Relaxed structures from a DFT study of Cd on In's site at the In core of the 30° Shockley partial in InP (F-43m)

They can include metastable forms and reference structures, such as a clean host or a free molecule. Learned potentials proposed many of the starting structures, and made any amorphous part.

The defect in the dipole's cell (CdIn287P288, net moment 1 μB), relaxed in r2SCAN:
576
Lattice="22.3452 -20.4671 0.9988 21.172 20.4671 -0.9253 0 0 16.707" pbc="T T T"
P 13.007 9.786 -0.403
In 27.549 7.222 -0.257
P 27.511 9.78 -0.258
In 15.435 10.628 -0.275
In 29.907 10.642 -0.343
P 15.467 13.19 -0.252
P 17.896 6.387 -0.226
P 25.144 6.371 -0.194
In 20.316 7.225 -0.19
P 20.285 9.781 -0.207
In 22.699 10.627 -0.203
P 22.699 13.184 -0.165
In 17.891 14.04 -0.175
In 25.105 14.036 -0.2
In 25.225 3.812 -0.132
P 17.966 16.599 -0.084
P 25.13 16.592 -0.117
In 20.389 17.468 -0.06
In 15.861 0.441 0.036
In 22.946 0.411 0.031
P 13.523 -0.48 0.14
In 27.996 -2.95 0.244
In 13.55 -3.035 0.293
P 30.529 -7.228 0.396
P 32.963 -3.741 0.376
In 11.176 -6.568 0.483
In 32.946 -6.319 0.488
P 11.227 -4.052 0.494
P 8.737 -7.282 0.619
In 6.347 -3.006 0.737
In 35.401 -2.959 0.837
P 6.394 -0.442 0.872
In 4.061 0.47 0.991
P 42.963 -0.44 1.096
In 40.57 0.426 1.157
P 4.408 3.004 1.243
P 35.644 -0.413 1.257
In 6.86 3.834 1.304
P 6.922 6.39 1.421
In 35.943 3.902 1.503
P 9.976 -0.638 1.631
P 35.972 6.448 1.55
In 9.36 7.205 1.618
P 11.893 2.921 1.718
P 33.534 3.143 1.702
In 31.139 7.289 1.694
P 31.13 9.836 1.729
In 11.795 10.668 1.666
In 14.304 3.825 1.846
P 14.245 6.381 1.765
P 28.754 6.402 1.834
P 16.654 9.785 1.825
In 26.31 10.628 1.838
In 28.823 3.839 1.856
P 21.525 6.376 1.906
In 16.671 7.227 1.853
In 23.938 7.221 1.893
P 23.903 9.779 1.883
In 19.075 10.63 1.88
P 19.093 13.19 1.916
P 26.304 13.185 1.874
In 21.508 14.043 1.933
P 19.184 2.975 1.957
P 26.428 2.966 1.963
In 21.599 3.819 1.971
P 21.568 16.602 2.024
In 23.978 17.469 1.998
P 31.303 -0.48 2.067
P 24.169 -0.44 2.124
In 12.246 0.41 2.143
In 19.349 0.426 2.138
In 26.576 0.405 2.063
In 21.941 -16.617 2.244
P 16.947 -0.427 2.187
In 33.516 0.661 2.162
P 19.533 -17.482 2.288
P 22.007 -14.059 2.332
In 24.423 -13.208 2.34
In 21.997 -6.39 2.34
P 21.93 -3.837 2.266
In 17.104 -2.98 2.3
In 24.345 -2.99 2.271
In 17.205 -13.187 2.392
P 17.203 -10.635 2.424
P 24.447 -10.65 2.372
In 19.612 -9.791 2.374
In 26.868 -9.804 2.418
P 19.585 -7.236 2.358
P 26.859 -7.246 2.388
In 14.753 -6.403 2.447
P 14.709 -3.847 2.409
P 29.245 -3.833 2.361
In 31.677 -2.966 2.439
In 29.281 -6.387 2.463
In 9.963 -3.103 2.477
P 31.727 -10.687 2.564
In 12.374 -9.817 2.563
P 12.357 -7.267 2.608
P 34.162 -7.225 2.603
In 7.532 -6.436 2.715
In 36.596 -6.408 2.825
P 7.56 -3.884 2.775
In 7.826 0.43 2.802
P 36.658 -3.845 2.909
In 39.104 -3.015 3.009
P 2.975 -0.438 3.099
P 39.366 -0.461 3.227
In 0.587 0.437 3.156
In 36.992 0.404 3.314
P 8.136 2.93 3.376
P 37.11 2.974 3.557
In 10.594 3.725 3.746
P 10.585 6.308 3.729
In 34.771 7.27 3.657
In 32.336 3.992 3.793
P 32.341 6.516 3.789
In 13.002 7.21 3.836
P 13.006 9.783 3.775
In 29.923 10.659 3.829
In 27.549 7.245 3.92
P 27.52 9.801 3.921
In 15.431 10.634 3.903
P 15.456 13.199 3.927
P 15.527 2.969 3.972
P 30.008 2.973 3.959
In 17.956 3.816 4.03
In 25.219 3.821 4.036
P 17.889 6.374 3.954
P 25.149 6.379 3.982
In 20.309 7.22 3.988
P 20.287 9.779 3.97
In 22.701 10.631 3.974
P 22.715 13.192 4.011
In 17.882 14.039 4.006
In 25.124 14.051 3.977
In 30.105 0.399 4.126
P 22.814 2.971 4.07
P 17.945 16.598 4.104
P 25.191 16.614 4.058
In 20.367 17.462 4.121
P 27.725 -0.453 4.209
P 20.579 -0.437 4.215
In 15.662 0.425 4.238
In 22.973 0.419 4.199
P 23.132 -17.473 4.332
In 25.553 -16.611 4.339
In 20.722 -2.989 4.349
In 18.335 -16.619 4.387
P 25.629 -14.055 4.433
In 20.801 -13.204 4.427
P 23.21 -7.241 4.437
In 18.378 -6.394 4.449
P 18.319 -3.84 4.382
P 25.568 -3.844 4.382
In 27.991 -2.995 4.421
P 13.222 -0.436 4.369
P 18.392 -14.059 4.469
In 28.054 -13.209 4.501
P 20.814 -10.646 4.461
P 28.09 -10.649 4.519
In 16 -9.799 4.523
In 23.229 -9.797 4.457
P 15.975 -7.247 4.518
In 25.63 -6.398 4.464
In 13.476 -2.987 4.476
P 13.6 -10.655 4.619
In 30.517 -9.8 4.633
P 30.529 -7.229 4.573
P 32.992 -3.768 4.573
In 11.114 -6.359 4.67
In 32.954 -6.346 4.673
P 11.058 -3.767 4.688
P 8.732 -7.255 4.795
In 6.435 -2.999 4.906
In 35.444 -3 5.006
P 6.739 -0.439 4.996
In 4.294 0.429 5.134
P 42.881 -0.444 5.284
In 33.54 0.663 5.278
P 35.789 -0.467 5.409
In 40.494 0.432 5.358
P 4.446 2.983 5.41
In 6.885 3.817 5.462
P 6.933 6.379 5.584
In 35.961 3.902 5.66
P 35.974 6.447 5.734
P 33.556 3.128 5.843
In 9.365 7.204 5.788
In 11.798 10.663 5.846
P 11.842 2.886 5.926
P 14.231 6.357 5.947
In 31.132 7.298 5.898
P 31.126 9.841 5.91
In 14.275 3.793 6.035
In 28.801 3.836 6.033
P 28.751 6.395 6.001
In 16.659 7.215 6.028
P 16.65 9.776 5.997
In 26.308 10.624 6.018
P 19.191 2.975 6.131
P 26.41 2.969 6.137
In 21.604 3.82 6.149
P 21.526 6.375 6.082
In 23.938 7.219 6.07
P 23.901 9.776 6.06
In 19.072 10.625 6.055
P 19.095 13.185 6.088
P 26.297 13.178 6.058
In 21.51 14.042 6.104
P 31.429 -0.406 6.209
P 21.575 16.602 6.188
In 23.984 17.478 6.154
P 16.968 -0.437 6.285
P 24.148 -0.445 6.312
In 19.363 0.425 6.275
In 26.54 0.414 6.286
In 21.926 -16.613 6.425
P 19.516 -17.479 6.469
P 22.001 -14.056 6.51
In 24.416 -13.197 6.518
P 24.446 -10.641 6.548
P 19.582 -7.236 6.543
In 21.995 -6.393 6.522
P 14.71 -3.857 6.535
P 21.927 -3.838 6.452
P 29.256 -3.819 6.541
In 17.103 -2.989 6.456
In 24.342 -2.995 6.456
In 17.207 -13.187 6.57
P 17.202 -10.634 6.609
In 19.611 -9.791 6.555
In 26.869 -9.796 6.599
P 26.866 -7.236 6.565
In 14.758 -6.412 6.604
In 29.291 -6.382 6.643
In 31.683 -2.939 6.593
In 12.104 0.402 6.565
P 31.729 -10.689 6.739
In 12.373 -9.825 6.7
P 12.359 -7.276 6.697
P 34.165 -7.232 6.79
In 7.526 -6.452 6.905
In 9.927 -3.102 6.917
In 36.595 -6.402 7.013
P 7.528 -3.904 6.997
P 36.646 -3.839 7.117
In 39.086 -2.996 7.197
P 3.004 -0.426 7.186
In 7.682 0.447 7.23
In 0.609 0.437 7.271
P 39.284 -0.438 7.432
In 36.891 0.461 7.567
P 8.091 2.966 7.579
P 9.932 -0.629 7.742
P 37.091 3.011 7.747
In 34.758 7.283 7.838
In 10.562 3.744 7.943
P 10.576 6.322 7.909
In 32.347 3.906 7.963
P 32.35 6.458 7.956
In 12.999 7.212 8.014
P 13.009 9.783 7.953
In 29.906 10.64 8.012
P 15.556 2.975 8.145
P 29.987 3.003 8.133
P 17.895 6.387 8.129
In 27.547 7.218 8.103
P 20.284 9.782 8.147
P 27.511 9.775 8.098
In 15.435 10.631 8.078
P 15.467 13.194 8.1
In 17.971 3.835 8.202
In 25.219 3.815 8.229
P 25.141 6.372 8.162
In 20.315 7.226 8.165
In 22.698 10.627 8.152
P 22.698 13.185 8.19
In 17.891 14.042 8.178
In 25.103 14.038 8.155
P 25.13 16.593 8.237
In 30.169 0.459 8.257
P 22.812 2.966 8.251
P 17.964 16.602 8.268
In 20.388 17.47 8.291
P 20.538 -0.432 8.399
P 27.78 -0.436 8.363
In 15.86 0.441 8.391
In 22.945 0.412 8.389
P 23.14 -17.474 8.497
In 25.562 -16.613 8.497
In 20.705 -2.984 8.527
P 13.522 -0.481 8.495
In 18.327 -16.616 8.572
P 18.391 -14.057 8.648
P 25.632 -14.057 8.598
In 20.799 -13.204 8.607
P 20.818 -10.646 8.639
In 23.232 -9.796 8.636
P 23.216 -7.24 8.614
In 18.364 -6.389 8.628
In 25.635 -6.393 8.642
P 18.296 -3.832 8.561
P 25.577 -3.838 8.56
In 13.549 -3.036 8.647
In 27.998 -2.98 8.603
In 28.061 -13.221 8.668
P 28.092 -10.657 8.693
In 15.984 -9.794 8.703
P 15.955 -7.237 8.699
P 32.977 -3.751 8.74
P 13.574 -10.628 8.797
In 30.518 -9.804 8.808
P 30.528 -7.231 8.752
In 11.176 -6.569 8.837
In 32.949 -6.332 8.847
P 11.227 -4.053 8.848
P 8.737 -7.285 8.973
In 6.347 -3.006 9.091
In 35.417 -2.933 9.199
P 6.393 -0.442 9.226
In 4.06 0.47 9.345
P 42.95 -0.437 9.44
In 40.552 0.426 9.499
P 35.616 -0.396 9.604
P 4.408 3.004 9.597
In 6.86 3.834 9.658
P 6.922 6.39 9.775
In 35.92 3.891 9.864
P 35.969 6.441 9.907
P 9.976 -0.638 9.985
P 33.519 3.127 10.038
In 9.36 7.205 9.973
In 11.796 10.666 10.021
P 11.893 2.921 10.073
P 14.246 6.381 10.121
In 31.144 7.281 10.06
P 31.131 9.829 10.083
In 14.304 3.824 10.2
P 28.761 6.384 10.183
In 16.67 7.228 10.207
P 16.654 9.787 10.177
P 23.903 9.778 10.237
In 19.074 10.633 10.234
In 26.31 10.629 10.191
P 26.304 13.185 10.227
P 19.185 2.975 10.311
P 26.427 2.966 10.32
In 21.601 3.819 10.33
In 28.826 3.822 10.261
P 21.525 6.375 10.26
In 23.938 7.219 10.252
P 19.091 13.192 10.27
In 21.506 14.045 10.286
P 31.269 -0.451 10.358
P 21.565 16.604 10.377
In 23.976 17.47 10.351
P 16.949 -0.427 10.541
P 24.181 -0.441 10.476
In 12.245 0.41 10.497
In 19.351 0.426 10.494
In 26.585 0.413 10.456
P 19.526 -17.482 10.64
In 21.934 -16.618 10.597
P 21.93 -3.836 10.62
In 24.346 -2.991 10.633
P 22.005 -14.06 10.685
In 17.2 -13.19 10.747
In 24.421 -13.209 10.693
P 24.445 -10.651 10.725
In 19.611 -9.791 10.728
P 19.585 -7.236 10.712
P 26.857 -7.247 10.743
In 21.997 -6.39 10.695
P 29.234 -3.838 10.723
In 17.104 -2.981 10.654
In 33.517 0.662 10.684
P 17.202 -10.637 10.778
In 26.866 -9.805 10.772
In 14.752 -6.405 10.801
In 29.279 -6.394 10.821
P 14.709 -3.848 10.762
In 9.963 -3.103 10.83
In 31.654 -2.951 10.764
P 31.727 -10.687 10.919
In 12.373 -9.82 10.918
P 12.357 -7.27 10.961
P 34.166 -7.228 10.958
In 7.533 -6.437 11.07
P 7.559 -3.885 11.129
In 36.597 -6.403 11.178
In 7.825 0.43 11.156
P 36.661 -3.842 11.266
In 39.106 -3.009 11.363
P 2.969 -0.436 11.45
In 0.578 0.437 11.504
P 39.373 -0.459 11.575
In 36.984 0.379 11.674
P 8.136 2.93 11.73
P 37.098 2.962 11.912
In 34.77 7.269 12.014
In 10.594 3.725 12.1
P 10.585 6.308 12.084
P 32.345 6.507 12.15
P 13.006 9.784 12.13
In 32.37 3.975 12.166
In 13.002 7.211 12.191
In 29.926 10.654 12.185
P 15.528 2.969 12.326
P 30.031 2.96 12.332
P 17.889 6.374 12.307
P 25.153 6.375 12.336
In 20.309 7.221 12.343
In 27.554 7.241 12.271
P 20.286 9.78 12.323
P 27.522 9.798 12.269
In 15.431 10.635 12.256
In 22.701 10.632 12.328
P 15.455 13.199 12.28
In 25.123 14.052 12.33
P 22.82 2.969 12.424
In 17.956 3.817 12.384
In 25.228 3.814 12.409
P 22.714 13.193 12.364
In 17.88 14.041 12.361
P 25.19 16.615 12.411
In 30.146 0.372 12.516
P 17.944 16.599 12.459
In 20.364 17.464 12.475
P 20.588 -0.436 12.567
P 27.744 -0.447 12.581
In 15.662 0.425 12.592
In 22.987 0.417 12.559
P 23.128 -17.474 12.683
In 18.317 -16.625 12.74
In 25.55 -16.611 12.691
P 18.32 -3.839 12.735
P 25.567 -3.844 12.74
In 20.724 -2.988 12.704
P 13.222 -0.436 12.723
P 18.39 -14.063 12.821
P 25.628 -14.055 12.786
In 20.798 -13.206 12.78
P 20.814 -10.647 12.814
In 23.229 -9.798 12.811
P 23.21 -7.241 12.791
In 18.379 -6.393 12.803
In 25.63 -6.398 12.821
In 13.476 -2.987 12.829
In 27.988 -2.988 12.79
In 28.053 -13.208 12.855
P 28.091 -10.647 12.872
In 16.001 -9.798 12.878
P 15.976 -7.247 12.871
P 30.533 -7.224 12.928
P 32.992 -3.746 12.903
P 13.602 -10.655 12.973
In 30.518 -9.796 12.986
In 11.114 -6.36 13.023
In 32.954 -6.322 13.016
P 11.058 -3.768 13.041
P 8.733 -7.258 13.148
In 6.433 -2.999 13.259
P 6.736 -0.438 13.349
In 35.452 -2.98 13.365
In 4.29 0.429 13.485
In 33.599 0.629 13.489
P 42.882 -0.443 13.638
In 40.494 0.429 13.711
P 35.856 -0.478 13.806
P 4.445 2.983 13.762
In 6.884 3.818 13.815
P 6.933 6.379 13.938
In 35.945 3.899 14.017
P 35.98 6.447 14.088
In 9.364 7.206 14.141
P 33.57 3.091 14.218
In 11.795 10.672 14.197
P 11.842 2.886 14.279
P 14.231 6.358 14.301
P 28.753 6.402 14.35
In 31.138 7.293 14.258
P 31.13 9.839 14.265
In 14.275 3.794 14.388
In 28.827 3.84 14.411
P 21.528 6.375 14.434
In 16.659 7.215 14.382
In 23.941 7.218 14.423
P 16.65 9.776 14.35
P 23.902 9.776 14.412
In 19.072 10.625 14.408
In 26.309 10.622 14.368
P 19.094 13.185 14.442
P 26.298 13.177 14.409
P 19.192 2.975 14.484
P 26.431 2.96 14.496
In 21.606 3.819 14.503
In 21.509 14.043 14.457
P 21.574 16.603 14.542
In 23.983 17.478 14.508
P 16.97 -0.436 14.637
P 31.514 -0.366 14.564
In 19.366 0.425 14.627
P 24.165 -0.441 14.669
In 26.575 0.4 14.687
P 19.513 -17.479 14.819
In 21.923 -16.614 14.777
P 21.929 -3.837 14.806
In 17.104 -2.988 14.81
In 24.344 -2.99 14.817
P 22.001 -14.056 14.863
In 17.209 -13.186 14.922
In 24.415 -13.197 14.871
P 24.448 -10.641 14.901
In 19.613 -9.79 14.909
P 19.583 -7.235 14.896
P 26.869 -7.234 14.919
In 21.996 -6.391 14.877
P 14.711 -3.856 14.888
P 29.264 -3.807 14.897
In 31.681 -2.874 14.913
In 12.104 0.402 14.918
P 17.205 -10.633 14.962
In 26.87 -9.793 14.951
In 14.759 -6.41 14.958
In 29.293 -6.366 14.995
P 31.729 -10.687 15.092
In 12.374 -9.823 15.053
P 12.36 -7.274 15.05
P 34.16 -7.222 15.136
In 7.527 -6.452 15.257
P 7.528 -3.904 15.349
In 9.927 -3.102 15.27
In 36.593 -6.407 15.368
P 36.648 -3.848 15.472
P 3.004 -0.426 15.54
In 39.085 -2.996 15.553
In 0.609 0.437 15.625
In 7.681 0.447 15.582
P 39.315 -0.442 15.805
In 36.928 0.461 15.92
P 8.091 2.966 15.932
P 9.932 -0.628 16.095
P 37.102 3.012 16.1
In 34.764 7.292 16.184
In 10.562 3.744 16.296
In 32.337 3.901 16.295
P 10.575 6.322 16.262
P 32.366 6.46 16.317
In 12.998 7.214 16.366
P 15.556 2.975 16.498
P 30 3.011 16.487
Cd 30.228 0.477 16.596
P 22.814 2.966 16.603
In 17.971 3.835 16.554
P 27.831 -0.425 16.744
P 23.139 -17.474 16.849
In 25.562 -16.613 16.849
P 20.537 -0.432 16.751
In 18.334 -16.616 16.926
P 18.296 -3.831 16.914
P 25.581 -3.843 16.913
In 20.705 -2.983 16.88
P 18.394 -14.057 17.001
P 25.632 -14.056 16.951
In 20.802 -13.203 16.96
In 28.061 -13.22 17.021
P 28.092 -10.656 17.046
P 20.819 -10.646 16.992
In 23.233 -9.797 16.989
P 23.216 -7.242 16.967
In 18.366 -6.387 16.982
In 25.634 -6.393 16.994
In 15.988 -9.789 17.055
P 15.957 -7.234 17.053
P 13.578 -10.62 17.15
In 30.518 -9.8 17.161
